Simulation summary

wurtzite GaN (P63mc), B on Ga's site next to Fe on Ga's site, charge 0, spin 5/2, about C1 symmetry, nucleus: Ga with 4 N at 1.94 to 1.95 Å, 3.22 Å from the atom with the most spin by DD-PBE0 on HSE06 geometries -> net spin on the atom (in its Voronoi cell) 0.010 electrons
(101) surface of α-cristobalite SiO2 with 4.9 Q³ silanols/nm², band of the symmetric C-H stretch of CH3 bonded to Si (3 modes per cell) at the reacting site before the step O-SiMe3* + WF6 → O-WF5* + SiMe3F (earlier: SiMe3(NMe2) binds at O-H and loses NMe2 as HNMe2), 1.6 nm² cell by rev-vdW-DF2 (remark: such values missed their lab check in r2SCAN+rVV10) -> harmonic wavenumber (intensity-weighted mean) 2931 cm-1